DFT results

With r2SCAN, we obtain for the (211) surface of Ca3Ga2Sn2SiO12 (I41/acd) (remark: may be polar) a surface formation energy of 1.8 J/m^2.
With r2SCAN, we obtain for the (10-14) surface of TiCrC2 (R-3m) a surface formation energy of 1.5 J/m^2.
With r2SCAN, we obtain for NaSrLaF6(01-11) (P3, #143) a surface formation energy of 0.7 J/m^2.
With r²SCAN+rVV10, we obtain for Ga4P3N(111) (Amm2, #38) a surface formation energy of 1.0 J/m^2.
Calculations on KAu3Cd2(201) (Cmcm, #63) with r2SCAN yield a surface formation energy of 0.6 J/m^2.
Calculations on the (110) surface of Al5Sb3Te3 (Pmm2) with r2SCAN yield a surface formation energy of 0.6 J/m^2.
With r2SCAN, we obtain for trigonal K2GeF6(0001) a surface formation energy of 0.2 J/m^2.
With r2SCAN, we obtain for NaBa3O(010) (Amm2, #38) a surface formation energy of 0.2 J/m^2.
With r2SCAN, we obtain for Zr6NiGa2(10-11) (P-62m, #189) a surface formation energy of 1.9 J/m^2.
Calculations on Sr3Ta4O12(310) (Im-3, #204) with r2SCAN yield a surface formation energy of 1.3 J/m^2.
Calculations on SrCaPb(101) (Pnma, #62) with r2SCAN yield a surface formation energy of 0.7 J/m^2.
With r2SCAN, we obtain for Ti6ON(11-22) (P-31c, #163) a surface formation energy of 2.0 J/m^2.
Calculations on Ca2ScRuO6(11-1) (P2_1/c, #14) with r2SCAN yield a surface formation energy of 1.4 J/m^2.
Calculations on Mg3Zn2Ga3(112) (Pmmm, #47) with r2SCAN yield a surface formation energy of 0.6 J/m^2.
Calculations on the (110) surface of Ag2ZnSnTe4 (I-4) with r2SCAN (remark: may be polar) yield a surface formation energy of 0.3 J/m^2.
Calculations on YMg2Pd5(116) (I4/mmm, #139) with r2SCAN yield a surface formation energy of 1.4 J/m^2.